{"compound": "NaCl-type cadmium(II) sulfide(001) surface", "system": "8.1 Å thick film", "method": "vdW-DF2", "surface energy σ [J m⁻²]": 0.45}